| compound | symmetry | case | method | refractive index n at 365 nm from the HSE06 band structure (below the direct band gap) | HSE06 birefringence at 365 nm (if below the direct band gap) |
|---|---|---|---|---|---|
| TaTiCaNaO6 | P21 | wavelength: 365 | HSE06 with independent particles, at 365 nm | 2.26 | 0.031 |